Simulation summary

crystal & symmetry & system & method & remark & result \\
\hline
CaMgPO4F & C2/c & +1.12% shear strain between [100] and [010] & r²SCAN & - & low-frequency dielectric constant 13 \\
PbZn$_3$S$_4$ & P$\bar{4}$3m, no. 215 & - & DD-r2SCANH & - & calculated band gap 1.9 eV \\
Ga$_3$AlAsSb$_3$ & P3m1, no. 156 & -3% strain along the [11$\bar{2}$0] axis, no transverse cell relaxation & PET-OMAD-S (machine-learned potential) & - & E$_{strain}$ 7.405 meV atom⁻¹; tension-positive uniaxial stress -2.932 GPa \\
CZTS & I$\bar{4}$, no. 82 & under biaxial strain of +3.6% in the (001) plane & GGA-PBEsol & - & lowest optical-branch frequency at the BZ center (negative for an imaginary mode) 74.58 cm-1 \\
hexagonal gadolinium oxide & P$\bar{3}$m1, no. 164 & sheared by +1.12% between the [1$\bar{1}$00] and [0001] axes & GGA-PBEsol & - & ⟨d$_{NN}$⟩ 2.295 Å; minimum distance from Gd to its nearest neighbors 2.227 Å; longest Gd bond length in the first coordination shell 2.600 Å \\
CoAuAgIn2 & P3m1 & - & optB88-vdW & - & magnetic moment 0.2 Bohr magnetons per atom \\
PtSiP$_2$ & P$\bar{4}$m2, no. 115 & - & GGA-PBEsol & - & elastic stiffness c13 112.1 GPa; elastic stiffness c33 223.0 GPa; elastic stiffness c44 51.49 GPa; direction-averaged Drude plasma frequency 4.079 eV; bare in-plane plasma frequency ω$_p$,ab 4.382 eV; unscreened plasma frequency along c 3.394 eV \\
TaAuAl & P-62m & - & GGA-PBEsol & without LO-TO splitting & highest phonon wavenumber at q = 0 (without LO–TO splitting) 290 cm-1 \\